Calculated properties

orthorhombic NbW2Mo3 (010) surface (Cmmm, orthorhombic), thickness t = 9.5 Å | r2SCAN+SOC | average DOS within approximately ±0.2 eV of the Fermi level 1.310 states/eV per atom
SrCu (R-3m) | LDA | average DOS within approximately ±0.2 eV of the Fermi level 0.577 states/eV per atom
monoclinic HfW3C4 (C2/m, monoclinic) | HSE06 | average DOS within approximately ±0.2 eV of the Fermi level 0.263 states/eV per atom
MoCoGa (I4mm), (100) surface, 11.0 Å film | r2SCAN | average DOS within approximately ±0.2 eV of the Fermi level 0.573 states/eV per atom | near-E_F spin polarization -2.12 % | maximum site-projected spin moment 1.668 Bohr magnetons
cubic CuInSn (F-43m, cubic) | HISS | average DOS within approximately ±0.2 eV of the Fermi level 0.301 states/eV per atom | mean Fermi velocity ⟨v_F⟩ 13.47 10⁵ m/s
hexagonal Hf4InC2As (P-6m2, hexagonal) | LDA | average DOS within approximately ±0.2 eV of the Fermi level 0.404 states/eV per atom
monoclinic Sc4Ni2GaGe4 (110) surface (C2/m, monoclinic), thickness t = 7.6 Å | r2SCAN | average DOS within approximately ±0.2 eV of the Fermi level 0.627 states/eV per atom
tetragonal Ca6ZnAl (100) surface (I4/mmm, tetragonal), thickness t = 7.9 Å | WC (remark: doubtful) | average DOS within approximately ±0.2 eV of the Fermi level 1.036 states/eV per atom